Computed values

With r2SCAN+rVV10 with HSE06 band edges, we obtain for a β-Mg₂Si (111)/hexagonal MoSe₂ (0001) stack a valence band offset E_v(Mg₂Si) − E_v(MoSe₂) of 1.03 eV and a conduction band offset E_c(Mg₂Si) − E_c(MoSe₂) of 0.164 eV.
Calculations on Fm-3m KF(100) on C2/c Y2MoO6(100) with r2SCAN+rVV10 with HSE06 band edges yield a valence band offset E_v(KF) − E_v(Y₂MoO₆) of -3.31 eV and a conduction band offset E_c(KF) − E_c(Y₂MoO₆) of 1.76 eV.
Calculations on monolayer ZrSeS stacked on monolayer MoTe₂ with r2SCAN+rVV10 with HSE06 band edges (remark: this method failed a lab check: barrier for holes) yield a valence band offset E_v(MoTe₂) − E_v(ZrSeS) of 1.02 eV.
With r2SCAN+rVV10, we obtain for P4/nmm HfSiS(001) on I41/amd Sn(100) a work of separation (WoS) of 0.460 J m⁻², a minimum distance across the interface d_min of 2.95 Å and a ΔΦ (HfSiS relative to Sn) of 0.613 eV.
Calculations on Pmmn Ag3Sn(100) on P-3m1 Pr2O2Se(01-11) with r2SCAN+rVV10 yield a minimum distance across the interface d_min of 2.19 Å and an interfacial dipole of 1.12 eV.
With r2SCAN+rVV10, we obtain for the orthorhombic Si₂N₂O (110)/trigonal Tm₂O₂S (011̄1) interface a work of separation (WoS) of 1.66 J m⁻², a minimum distance across the interface d_min of 1.64 Å and an interfacial dipole of 1.66 eV.
With r2SCAN, we obtain for aluminum containing dissolved gold at 550 kelvin a Gibbs free energy of grain boundary segregation of -0.470 eV, a segregation energy at the most favorable site of -0.527 eV and a solute misfit volume of 0.616 Å^3.
With r2SCAN+rVV10, we obtain for the cubic HfN (100)/emplectite BiCuS₂ (001) interface a minimum distance across the interface d_min of 2.24 Å and an interfacial dipole of -2.89 eV.
Calculations on a cubic CdSe (110)/orthorhombic SrH₂ (011) stack with r2SCAN+rVV10 with HSE06 band edges yield a valence band offset E_v(CdSe) − E_v(SrH₂) of 1.05 eV and a conduction band offset E_c(CdSe) − E_c(SrH₂) of -1.77 eV.
With r2SCAN+rVV10, we obtain for the L12 HfIr₃ (100)/cubic YN (100) interface a minimum distance across the interface d_min of 2.29 Å and an interfacial dipole of 1.92 eV.
Calculations on the cubic Sr₃SnO (110)/monoclinic As₂Se₃ (010) interface with r2SCAN+rVV10 (remark: this method failed a lab check: work of separation) yield a work of separation (WoS) of 1.37 J m⁻².
Calculations on Tc₃Zr on a-Al₂O₃ with r2SCAN (remark: a learned potential made the glass; this method failed a lab check: effective work function on HfO₂) yield an EWF of 4.03 eV.
Calculations on a tetragonal Ga₂Te₅ (101)/rhombohedral RbPrSe₂ (101̄4) stack with r2SCAN+rVV10 with HSE06 band edges (remark: 4f levels left out) yield a valence band offset E_v(Ga₂Te₅) − E_v(RbPrSe₂) of 0.229 eV and a conduction band offset E_c(Ga₂Te₅) − E_c(RbPrSe₂) of -0.790 eV.
With r2SCAN+rVV10, we obtain for P4/nmm Bi2OS2(001) on Fm-3m CaS(100), fit 2 a work of separation (WoS) of 0.380 J m⁻², a minimum distance across the interface d_min of 3.32 Å and an interfacial dipole of 0.352 eV.
Calculations on the fcc Pb (111)/tetragonal HgCdTe₂ (100) [zincblende (110)] interface, fit 2 with r2SCAN+rVV10 (remark: this method failed a lab check: work of separation) yield a work of separation (WoS) of 0.455 J m⁻².
Calculations on face-centered cubic Ag (111) on rhombohedral RbDyO₂ (101̄4) with r2SCAN+rVV10 with HSE06 band edges (remark: this method failed a lab check: a barrier's change between two metals on one substrate; 4f levels left out) yield an electron barrier height of 2.66 eV and a hole barrier height of 2.37 eV.
Calculations on the In₀.₁₂₅Ga₀.₈₇₅As/AlP heterojunction, pseudomorphic on GaAs(001) with HSE06 + spin-orbit coupling yield a conduction band offset E_c(AlP) − E_c(In₀.₁₂₅Ga₀.₈₇₅As) of -0.162 eV, a valence band offset E_v(In₀.₁₂₅Ga₀.₈₇₅As) − E_v(AlP) of 0.959 eV, a calculated band gap of In₀.₁₂₅Ga₀.₈₇₅As of 1.09 eV and a calculated band gap of AlP of 1.89 eV.
Calculations on the hexagonal BaAgSb (101̄0)/cubic GaN (110) interface with r2SCAN+rVV10 yield a work of separation (WoS) of 0.858 J m⁻², a minimum distance across the interface d_min of 2.29 Å and an interfacial dipole of -0.564 eV.
Calculations on the tetragonal ZrO₂ (001)/loellingite FeAs₂ (010) interface, fit 2 with r2SCAN+rVV10 yield a work of separation (WoS) of 0.828 J m⁻², a minimum distance across the interface d_min of 1.85 Å and an interfacial dipole of -0.773 eV.
Calculations on a rhombohedral Ba₂PCl (101̄4)/cubic BaSnO₃ (100) stack with r2SCAN+rVV10 with HSE06 band edges yield a valence band offset E_v(Ba₂PCl) − E_v(BaSnO₃) of 2.62 eV and a conduction band offset E_c(Ba₂PCl) − E_c(BaSnO₃) of 1.85 eV.
With r2SCAN+rVV10, we obtain for the tetragonal K₂HgO₂ (110)/orthorhombic Ta₃N₅ (001) interface, fit 2 a work of separation (WoS) of 1.45 J m⁻², a minimum distance across the interface d_min of 1.87 Å and an interfacial dipole of -1.32 eV.
With r2SCAN+rVV10, we obtain for P-421m BaTe3(101) on P63mc PbI2(0001) [4H polytype] a work of separation (WoS) of 0.254 J m⁻², a minimum distance across the interface d_min of 3.24 Å and an interfacial dipole of -0.493 eV.
Calculations on a trigonal BaSb₂O₆ (112̄0)/cubic InP (100) stack with r2SCAN+rVV10 with HSE06 band edges yield a valence band offset E_v(BaSb₂O₆) − E_v(InP) of -2.47 eV and a conduction band offset E_c(BaSb₂O₆) − E_c(InP) of 1.01 eV.
Calculations on BN on PtO2 with r2SCAN+rVV10 yield a binding energy E_b of 18.5 meV/Å^2, a vdW gap width of 2.99 Å and an interfacial dipole of -0.164 eV.
With r2SCAN, we obtain for double perovskite Ba2YBiO6 (Fm-3m) an E_form of -2.7 eV per atom.
Calculations on monolayer LaOBr stacked on monolayer HfS₃ with r2SCAN+rVV10 with HSE06 band edges (remark: this method failed a lab check: barrier for holes) yield a valence band offset E_v(HfS₃) − E_v(LaOBr) of 1.34 eV.
Calculations on P4/mcc NbTe4(110) on I4/mmm Ca2ZnN2(110) with r2SCAN+rVV10 with HSE06 band edges (remark: this method failed a lab check: a barrier's change between two metals on one substrate) yield an electron barrier height of 0.775 eV and a hole barrier height of 0.824 eV.
Calculations on Im-3m Cr(111) on R3m InSe(0001), fit 2 with r2SCAN+rVV10 with HSE06 band edges (remark: this method failed a lab check: a barrier's change between two metals on one substrate) yield an electron barrier height of 0.690 eV and a hole barrier height of 0.434 eV.
Calculations on the trigonal La₂O₂Se (011̄1)/tetragonal Sr₂TiO₄ (001) interface with r2SCAN+rVV10 yield a work of separation (WoS) of 0.975 J m⁻², a minimum distance across the interface d_min of 2.44 Å and an interfacial dipole of 1.43 eV.
With r2SCAN+rVV10, we obtain for the β′-TaRu (111)/trigonal CaMg₂As₂ (101̄1) interface a minimum distance across the interface d_min of 2.61 Å and an interfacial dipole of 1.61 eV.
Calculations on the α-Pt₂Si (112)/cubic ScS (100) interface with r2SCAN+rVV10 yield a work of separation (WoS) of 1.98 J m⁻², a minimum distance across the interface d_min of 2.59 Å and a ΔΦ (Pt₂Si relative to ScS) of 2.54 eV.
Calculations on the fcc Pd (111)/α-Al (111) interface, fit 2 with r2SCAN+rVV10 yield a work of separation (WoS) of 4.56 J m⁻², a minimum distance across the interface d_min of 2.30 Å and a ΔΦ (Pd relative to Al) of 1.15 eV.